Simulation summary

Compound; Symmetry; Functional; Result
tetragonal MgFe4Rh5; P4/mmm, No. 123; r2SCAN; "interband ε2 (0.5 eV) 34; interband ε2 (0.75 eV) 21; interband ε2 (1 eV) 20; interband ε2 (1.25 eV) 25; interband ε2 (1.5 eV) 29; interband ε2 (2 eV) 29"
NiRh2S2; Ibam; r2SCAN; "interband ε2 (0.5 eV) 63; interband ε2 (0.75 eV) 50; interband ε2 (1 eV) 42; interband ε2 (1.25 eV) 35; interband ε2 (1.5 eV) 42; interband ε2 (2 eV) 33"
Mg3In5Ga3; P-62m; r2SCAN; "interband ε2 (0.5 eV) 144; interband ε2 (0.75 eV) 104; interband ε2 (1 eV) 77; interband ε2 (1.25 eV) 46; interband ε2 (1.5 eV) 38; interband ε2 (2 eV) 15"
orthorhombic WIr2; Pnma, No. 62; r2SCAN; "interband ε2 (3 eV) 33; interband ε2 (5 eV) 16"